Simulation summary

| formula | space group | case | method | computed largest energy gap near the Fermi level [eV] | computed energy separation between the highest filled and lowest empty states [eV] |
|---|---|---|---|---|---|
| MgZnSi2N4 | P21 | neutral Mg-on-Zn antisite, 32-atom cell | r²SCAN+D4 | 4.348 | 4.348 |